* interstitial Al in a-Si:H with 10 at.% H, q = +1, mean over supercells: PBEsol on r2SCAN geometries (remark: not checked against measurements; a learned potential made the glass; a saddle is unconfirmed; may be too low, as a lower state was found; a lower path may be missing) migration energy barrier to a distance of 10 Å, referenced to the lowest site 1.49 eV